Formula  Space group  System  Functional  Electron affinity [eV]
trigonal ordered InP0.5Sb0.5 (11-20)  P3m1, trigonal  d_slab = 13.3 Å  r2SCAN  4.14